First-principles data

| Crystal | System | Method | Si-Si distance (bond to the leaving group) [Å] | Magnitude of the imaginary frequency [cm-1] |
|---|---|---|---|---|
| the third transition state in the aqueous cleavage of the Si-Si bond of SiF3-Si(SiH3)2GeH3 (a cluster model of SiGe) by HF2⁻ | 3 further explicit waters, etchant at 1 mol/L, associative path; at this point: Si-Si breaks | B3LYP-D4/C-PCM | 3.322 | 37 |